Simulation summary

the gas-phase dissociative ionization e⁻ + HfCpH → HfH + Cp⁺ + 2 e⁻ by B2GP-PLYP-D3(BJ)//ωB97X-D3(BJ) (remark: not checked against measurements; a ground state's spin is unsure; a structure keeps a stray imaginary mode) -> thermochemical threshold energy at 0 K 12.88 eV
the reactant complex of the gas-phase abstraction Ir(EtCp)(cod) + OH → Ir(cyclo[C(CH2CH2)CHCHCHCH])(cod) + H2O, doublet; cod: 1,5-cyclooctadiene by ωB97X-D3(BJ) -> entropy at 298 K and 1 bar relative to the separated reactants -133.2 J/(mol K), Ir-O distance (additional bond between the two reactants) 2.18 Å, Ir-O Mayer bond order (additional bond between the two reactants) 0.67, total Hirshfeld charge on the first reactant's atoms 0.30 e, net spin population on the first reactant's atoms 0.80
zinc-blende SiGe (F-43m), Ga-H pair (Ga_Si–H_i), an ordered alloy, in its lowest form at each charge by DFT-HSE06 (remark: the pair may not be bound; not checked against measurements) -> lowest principal value of the elastic dipole (positive if it expands the crystal) (charge -2, Fermi level at the valence band top) 2.0 eV, middle principal value of the elastic dipole (positive if it expands the crystal) (charge -2, Fermi level at the valence band top) 3.8 eV, highest principal value of the elastic dipole (positive if it expands the crystal) (charge -2, Fermi level at the valence band top) 4.0 eV
Zn–O bond scission in Zn(OH)(H2O)2–OSn(OH)3 by the HF2⁻ ion in water (cluster model of In-, Ga-, Zn- or Sn-based oxides like IGZO or ITO), 3 further explicit waters, etchant at 1 mol/L, a path on which the metal first binds the new group by PBE0-D3(BJ)/SMD//B3LYP-D4 (remark: this method missed its lab check; the change with temperature is unreliable; the metal has fewer neighbors than in many solids, so may react far more easily than its film; the metal may hold too few waters; ωB97M-V's barriers on metals are below measured ones; forms with a further bridge, which can be much lower, were left out) -> log10 of the Eyring rate per bond in s⁻¹ (80 °C, 1 mol/L of etchant) 6.9